{"formula": "orthorhombic ZnAl2P2I2", "sg": "No. 42", "case": "C2 order with 100% unlike pairs", "xc": "r²SCAN", "remark": "doubtful: it includes the strain energy of another functional's geometry", "energy relative to the C2 order with 50% unlike pairs [meV/atom]": -7.640}
{"formula": "monoclinic In3PAs2", "sg": "No. 5", "case": "C2 order with 56% unlike pairs", "xc": "GFN1-xTB (tight binding)", "energy relative to the C2 order with 50% unlike pairs [meV/atom]": -0.941}